First-principles data

1. As substituting for Si at the Σ3 (111)[1-10] symmetric tilt grain boundary in fluorite NiSi2, substituting on the most compressed Si site, one solute atom per 0.88 nm²: r2SCAN meta-GGA (remark: not checked against measurements) segregation energy from a substitutional site in bulk NiSi2 (negative if bound) 0.09 eV